Computed values

Task: estimate the r2SCAN meta-GGA result for a Si vacancy with added H near the interface of HfO2 on Si(001) (3.1 Å into the Si from interface 1, the upper (001) face of Si against HfO2) (remark: one site in one model; includes a wider rearrangement of the stack; its rebonding leaves an atom further out short of a bond; the passivant doesn't stay bonded at the defect; the defect moves or rebonds away from this site; its depth differs with its charge; not checked against measurements).
Answer: energy gained on trapping H from an interstitial site 7.9 Å deep in the Si with EF at Si midgap 1.85 eV